Computed values

α-cristobalite SiO2(101) slab with single (Q3) silanols at a coverage of 4.9 nm⁻², C atom (in a molecule with no bond to the surface; bonded to 2 H, N and C; one of 4 alike) of intact adsorbed Hf(NEtMe)4, coverage 0.61 × 10¹⁴ cm⁻² by r2SCAN ΔSCF on r2SCAN+rVV10 geometries (remark: not checked against measurements; at best metastable, as a reacted form is lower) -> C 1s BE shift from C with 2 H, N and C as bonded neighbors in TEMAH vapor 0.08 eV, initial-state part of the C 1s shift (relative to C bonded to 2 H, N and C in gaseous Hf(NEtMe)4) 0.59 eV, final-state (screening) part of the C 1s shift (relative to C bonded to 2 H, N and C in gaseous Hf(NEtMe)4) -0.51 eV
Ga-Zn-O in the amorphous phase (Ga:Zn at. ratio 2:1), O atom (bonded to 3 Ga; 1.75 Å from the defect) at interstitial H (charge +1; as a hydroxyl; nearest metals Ga at 2.4 Å, Zn at 2.5 Å, Zn at 2.5 Å, Ga at 2.7 Å and Ga at 2.8 Å) by LAK on r2SCAN geometries (remark: such values missed their lab check; a learned potential made the glass) -> C_Q(¹⁷O) 3.22 MHz
β-Si3N4, Ge_Si-v_Si complex, defect charge -1, electron spin 1/2, point symmetry ~C1 by r2SCAN on HSE06 geometries -> net unpaired spin on all germanium atoms combined 0.00 electrons, net unpaired spin on all nitrogen atoms combined 0.99 electrons, net unpaired spin on all silicon atoms combined 0.01 electrons
SiH3SiH2SiH2(a) → SiH3SiH2(a) + SiH2(a) at the Si-terminated NiSi2(111) surface by RPBE//rev-vdW-DF2 (remark: not checked against measurements) -> surface reaction energy ΔE, each adsorbate in its own cell -0.17 eV